crystal; case; theory; remark; standard Gibbs energy change at 25 °C [kJ/mol]
aqueous conversion of [ZrCl2(OH)3(H2O)]⁻ (octahedral, singlet) to [ZrCl2(OH)3(H2O)2]⁻ (pentagonal bipyramidal, singlet); atom balance closed with H2O(liq); PBE0-D3(BJ)/SMD//B3LYP-D4 with no outer waters; not checked against measurements; 35.6
aqueous conversion of [Ga(C2H8N2)(H2O)4]³⁺ (octahedral, singlet, ligand bound by 2 amine N) to [Ga(C2H9N2)(OH)(H2O)4]³⁺ (octahedral, singlet, ligand bound by 1 amine N, protonated at amine N); "balanced by liquid water; ligand, in any protonation state: ethylenediamine"; ωB97M-V/SMD//B3LYP-D4 with 12 explicit outer waters and a learned potential's vibrations; "not checked against measurements; unsure by about 10 kJ/mol"; 22.0
the aqueous conversion of C6H6O7²⁻ (singlet, closed by a hydrogen bond from an acidic OH to another of its oxygens, protonated at alcohol O and carboxyl O) to C6H6O7²⁻ (singlet, protonated at alcohol O and carboxyl O); ligand, in any protonation state: citrate; PBE0-D3(BJ)/SMD//B3LYP-D4 with no outer waters; not checked against measurements; 31.6
the aqueous conversion of [GeF2(OH)2(H2O)2] (octahedral, singlet) to [GeF2(OH)2(H2O)] (trigonal bipyramidal, singlet); balanced by liquid water; LC-ωPBE-D3(BJ)/SMD//B3LYP-D4 with no outer waters; not checked against measurements; -22.3
aqueous conversion of [TiO(C3H2O4)(H2O)3] (distorted octahedral, singlet, ligand bound by 2 carboxyl O) to [Ti(C3H2O4)(OH)2(H2O)2] (octahedral, singlet, ligand bound by 2 carboxyl O); "balanced by liquid water; ligand, in any protonation state: malonate"; ωB97M-V/SMD//B3LYP-D4 with no outer waters; not checked against measurements; -3.7
aqueous conversion of [Fe(C2H3O2)(H2O)5]²⁺ (octahedral, sextet, ligand bound by 1 carboxyl O) to [Fe(C2H3O2)(H2O)4]²⁺ (octahedral, sextet, ligand bound by 2 carboxyl O); "balanced by liquid water; ligand, in any protonation state: acetate"; LC-ωPBE-D3(BJ)/SMD//B3LYP-D4 with no outer waters; not checked against measurements; 6.8
aqueous conversion of [Ta(C6H5O)(OH)4(H2O)] (octahedral, singlet, ligand bound by 1 phenolic O) to [Ta(C6H5O)(OH)4] (trigonal bipyramidal, singlet, ligand bound by 1 phenolic O); "balanced by liquid water; ligand, in any protonation state: phenolate"; r2SCAN-D4/SMD//B3LYP-D4 with no outer waters; not checked against measurements; 18.9
aqueous conversion of [ZnCl3(H2O)]⁻ (tetrahedral, singlet) to [ZnCl3(H2O)2]⁻ (trigonal bipyramidal, singlet); atom balance closed with H2O(liq); PBE0-D3(BJ)/SMD//B3LYP-D4 with no outer waters; not checked against measurements; 20.6
aqueous conversion of [Ce(SO4)(OH)(H2O)6] (dodecahedral, doublet, ligand bound by 1 sulfuryl O) to [Ce(SO4)(OH)(H2O)4] (pentagonal bipyramidal, doublet, ligand bound by 2 sulfuryl O); "balanced by liquid water; ligand, in any protonation state: sulfate"; PBE0-D3(BJ)/SMD//B3LYP-D4 with no outer waters; not checked against measurements; -4.4
aqueous conversion of [Ca(C2O4)(H2O)6] (dodecahedral, singlet, ligand bound by 2 carboxyl O) to [Ca(C2O4)(H2O)4] (octahedral, singlet, ligand bound by 2 carboxyl O); "balanced by liquid water; ligand, in any protonation state: oxalate"; ωB97M-V/SMD//B3LYP-D4 with no outer waters; not checked against measurements; 1.6
aqueous conversion of [CeF3(H2O)3] (distorted octahedral, doublet) to [CeF3(H2O)2] (trigonal bipyramidal, doublet); atom balance closed with H2O(liq); r2SCAN-D4/SMD//B3LYP-D4 with no outer waters; "not checked against measurements; Ce's f orbital was held fixed, which can move it by several kJ/mol"; -0.1
aqueous conversion of [InCl2(H2O)4]⁺ (octahedral, singlet) to [InCl2(H2O)5]⁺ (pentagonal bipyramidal, singlet); atom balance closed with H2O(liq); ωB97M-V/SMD//B3LYP-D4 with no outer waters; not checked against measurements; 20.7
the aqueous conversion of [CeF2(H2O)6]²⁺ (dodecahedral, singlet) to [CeF2(H2O)7]²⁺ (tricapped trigonal prismatic, singlet); balanced by liquid water; PBE0-D3(BJ)/SMD//B3LYP-D4 with no outer waters; not checked against measurements; 25.8
the aqueous conversion of [Ru(C2H7NO)2(H2O)2]³⁺ (octahedral, doublet, ligand bound by 2 alcohol OH and 2 amine N, protonated at coordinated alcohol O ×2) to [Ru(C2H6NO)(C2H8NO)(H2O)3]³⁺ (octahedral, doublet, ligand bound by 1 alcohol O, 1 alcohol OH and 1 amine N, protonated at amine N and coordinated alcohol O); "balanced by liquid water; ligand, in any protonation state: ethanolamine"; PBE0-D3(BJ)/SMD//B3LYP-D4 with no outer waters; not checked against measurements; 10.5
aqueous conversion of [WO3(H3SiO4)]⁻ (tetrahedral, singlet, ligand bound by 1 O, protonated at O ×3) to [WO2(H3SiO4)(OH)2(H2O)]⁻ (octahedral, singlet, ligand bound by 1 O, protonated at O ×3); "balanced by liquid water; ligand, in any protonation state: silicate"; ωB97M-V/SMD//B3LYP-D4 with 12 explicit outer waters and a learned potential's vibrations; "not checked against measurements; unsure by about 10 kJ/mol"; 4.0
the aqueous conversion of [In(C2H3N3)(OH)(H2O)4]²⁺ (octahedral, singlet, ligand bound by 1 ring N, protonated at ring N) to [In(C2H3N3)(OH)(H2O)5]²⁺ (pentagonal bipyramidal, singlet, ligand bound by 1 ring N, protonated at ring N); "balanced by liquid water; ligand, in any protonation state: 1,2,3-triazole"; r2SCAN-D4/SMD//B3LYP-D4 with no outer waters; not checked against measurements; 15.4
aqueous conversion of [Ga(C6H6O7)(H2O)4]⁺ (octahedral, singlet, ligand bound by 1 alcohol O and 1 carboxyl O, protonated at carboxyl O ×2) to [Ga(C6H7O7)(OH)(H2O)3]⁺ (octahedral, singlet, ligand bound by 1 alcohol OH and 1 carboxyl O, protonated at carboxyl O ×2 and coordinated alcohol O); "balanced by liquid water; ligand, in any protonation state: citrate"; ωB97M-V/SMD//B3LYP-D4 with no outer waters; not checked against measurements; 11.5
the aqueous conversion of [Zr(C3H6NO2)(OH)3(H2O)] (distorted octahedral, singlet, ligand bound by 1 amine N and 1 carboxyl O) to [Zr(C3H7NO2)(OH)4(H2O)] (octahedral, singlet, ligand bound by 1 carboxyl O, protonated at amine N); "balanced by liquid water; ligand, in any protonation state: L-alaninate"; PBE0-D3(BJ)/SMD//B3LYP-D4 with no outer waters; not checked against measurements; 19.0
aqueous conversion of [Ni(H2P2O7)(H2O)5] (octahedral, triplet, ligand bound by 1 phosphoryl O, protonated at phosphoryl O ×2) to [Ni(H2P2O7)(H2O)4] (octahedral, triplet, ligand bound by 2 phosphoryl O, protonated at phosphoryl O ×2); "balanced by liquid water; ligand, in any protonation state: pyrophosphate"; PBE0-D3(BJ)/SMD//B3LYP-D4 with no outer waters; not checked against measurements; -6.9
the aqueous conversion of [Hf(C6H5O7)(OH)(H2O)3] (capped trigonal prismatic, singlet, ligand bound by 1 alcohol O and 2 carboxyl O, protonated at carboxyl O) to [Hf(C6H5O7)(OH)(H2O)4] (square antiprismatic, singlet, ligand bound by 1 alcohol O and 2 carboxyl O, protonated at carboxyl O); "balanced by liquid water; ligand, in any protonation state: citrate"; ωB97M-V/SMD//B3LYP-D4 with 12 explicit outer waters and a learned potential's vibrations; "not checked against measurements; unsure by about 10 kJ/mol"; 3.0
change from octahedral [AlF2(OH)(H2O)3] (S = 0) to trigonal bipyramidal [AlF2(OH)(H2O)2] (S = 0) in aqueous medium; atom balance closed with H2O(liq); ωB97M-V/SMD//B3LYP-D4 with no outer waters; not checked against measurements; -9.5
aqueous conversion of [Ti(H2NSO3)(OH)3(H2O)2] (distorted octahedral, singlet, ligand bound by 1 amide N) to [Ti(H2NSO3)(OH)3(H2O)] (octahedral, singlet, ligand bound by 1 amide N and 1 sulfuryl O); "balanced by liquid water; ligand, in any protonation state: sulfamate"; PBE0-D3(BJ)/SMD//B3LYP-D4 with no outer waters; not checked against measurements; -7.5
the aqueous conversion of [WO2(OH)(H2O)3]⁺ (distorted octahedral, singlet) to [WO(OH)3(H2O)2]⁺ (octahedral, singlet); balanced by liquid water; ωB97M-V/SMD//B3LYP-D4 with no outer waters; not checked against measurements; -1.2
aqueous conversion of [Ba(C2O4)(H2O)8] (tricapped trigonal prismatic, singlet, ligand bound by 1 carboxyl O) to [Ba(C2O4)(H2O)5] (capped trigonal prismatic, singlet, ligand bound by 2 carboxyl O); "balanced by liquid water; ligand, in any protonation state: oxalate"; PBE0-D3(BJ)/SMD//B3LYP-D4 with no outer waters; not checked against measurements; -16.5
aqueous conversion of [Cu(CH3S)(H2O)2] (distorted T-shaped, singlet, ligand bound by 1 thiol S) to [Cu(CH3S)(H2O)] (linear, singlet, ligand bound by 1 thiol S); "balanced by liquid water; ligand, in any protonation state: methanethiolate"; r2SCAN-D4/SMD//B3LYP-D4 with no outer waters; not checked against measurements; -3.7
the aqueous conversion of [Co(C2H4NO2)(H2O)4]⁺ (octahedral, quartet, ligand bound by 1 O on N and 1 carbonyl O, protonated at amide N) to [Co(C2H4NO2)(H2O)5]⁺ (octahedral, quartet, ligand bound by 1 O on N, protonated at amide N); "balanced by liquid water; ligand, in any protonation state: acetohydroxamate"; ωB97M-V/SMD//B3LYP-D4 with no outer waters; not checked against measurements; 27.1
aqueous conversion of [CrO(O2)2(OH)]⁻ (roughly pentagonal pyramidal, singlet, ligand bound by 4 O) to [CrO2(HO2)(O2)]⁻ (trigonal bipyramidal, singlet, ligand bound by 3 O, protonated at O); "balanced by liquid water; ligand, in any protonation state: peroxide"; ωB97M-V/SMD//B3LYP-D4 with no outer waters; not checked against measurements; 2.9
aqueous conversion of [Hf(C6H4O2)(OH)4]²⁻ (octahedral, singlet, ligand bound by 2 phenolic O) to [Hf(C6H5O2)(OH)5]²⁻ (octahedral, singlet, ligand bound by 1 phenolic O, protonated at phenolic O); "balanced by liquid water; ligand, in any protonation state: catecholate"; ωB97M-V/SMD//B3LYP-D4 with no outer waters; not checked against measurements; 26.9
aqueous conversion of [Cu(C6H5O7)(H2O)]²⁻ (roughly tetrahedral, singlet, ligand bound by 1 alcohol OH and 2 carboxyl O, protonated at coordinated alcohol O) to [Cu(C6H5O7)(H2O)2]²⁻ (tetrahedral, singlet, ligand bound by 1 alcohol OH and 1 carboxyl O, protonated at coordinated alcohol O); "balanced by liquid water; ligand, in any protonation state: citrate"; PBE0-D3(BJ)/SMD//B3LYP-D4 with no outer waters; not checked against measurements; 7.6
aqueous conversion of [YF(H2O)7]²⁺ (square antiprismatic, singlet) to [YF(H2O)8]²⁺ (tricapped trigonal prismatic, singlet); atom balance closed with H2O(liq); ωB97M-V/SMD//B3LYP-D4 with 12 explicit outer waters and a learned potential's vibrations; "not checked against measurements; unsure by about 10 kJ/mol"; 24.0
aqueous conversion of [Fe(NO3)(H2O)5]⁺ (octahedral, quintet, ligand bound by 1 O) to [Fe(NO3)(H2O)4]⁺ (octahedral, quintet, ligand bound by 2 O); "balanced by liquid water; ligand, in any protonation state: nitrate"; ωB97M-V/SMD//B3LYP-D4 with no outer waters; not checked against measurements; 6.5
aqueous conversion of [La(OH)(H2O)7]²⁺ (dodecahedral, singlet) to [La(OH)(H2O)7]²⁺ (square antiprismatic, singlet); -; ωB97M-V/SMD//B3LYP-D4 with 12 explicit outer waters and a learned potential's vibrations; "not checked against measurements; unsure by about 10 kJ/mol"; 22.0